First-principles data

rhombohedral In₂AuNi in #160 by GGA-PBEsol -> formation energy 0.1 eV per atom
KLi2P in Fm-3m by PET-OMat-S+D3(BJ) (machine-learned potential) -> shear modulus (Hill average) 12.40 GPa, Young's modulus (Hill average) 33.51 GPa, elastic constant C11 91.03 GPa, elastic constant C12 10.54 GPa, elastic constant C44 4.03 GPa, Poisson's ratio (Hill average) 0.351
tetragonal Sn₂YMg in #123 by HSE -> elastic constant C44 24.13 GPa, Poisson's ratio (Hill average) 0.325, longitudinal speed of sound in a polycrystal 3.920 km/s, transverse speed of sound in a polycrystal 1.995 km/s, elastic Debye temperature 228.9 K
tetragonal Pb₂GeTe₂F₂ in #115, same cell size and shape as Ba₂GeTe₂F₂ by HSE -> mean distance to the nearest neighbour 2.786 Å, mean distance from the Pb site to its 4 nearest neighbours 2.648 Å
triclinic YLaO₄ in #1, (010) in-plane biaxial strain of +1.5% by GGA-PBEsol -> lowest optical phonon at the zone centre (negative if imaginary) 116.5 cm⁻¹, mean electronic relative permittivity 4.342, long-wavelength refractive index (mean over directions) 2.084
monoclinic ZrRb₂Cl₂Br₄ in #12, -1% uniaxial deformation along [010] by GGA-PBEsol -> volume 31 Å³ per atom
tetragonal AuRb₅I₄ in #139, (001) in-plane biaxial strain of +1.5% by PET-OMat-S (machine-learned potential) -> energy relative to the unstrained cell 1.578 meV/atom, mean in-plane stress, positive in tension 0.314 GPa
orthorhombic TaTiGe₂ in #47 by HISS -> density of states within about 0.2 eV of the Fermi level 0.387 states/eV per atom, mean Fermi velocity 6.542 10⁵ m/s
Sc3PdGa2 in P4/mmm by PET-OMat-S (machine-learned potential) -> shear modulus (Hill average) 34.77 GPa, Young's modulus (Hill average) 91.84 GPa, elastic constant C11 111.7 GPa, elastic constant C12 80.34 GPa, elastic constant C13 72.66 GPa, elastic constant C33 97.66 GPa
monoclinic TaLaPbSrO₆ in #8 by SevenNet-0 (machine-learned potential) -> volume 16 Å³ per atom
tetragonal AgLaN in #129 by r²SCAN -> resistivity times mean free path, ρλ (along c) 37.85 10⁻¹⁶ Ω m²
rhombohedral ordered LiMg₀.₅Hg₀.₅F₃ in #146, +1% uniaxial deformation along [0001] by M06-2X -> calculated smallest direct gap 8.660 eV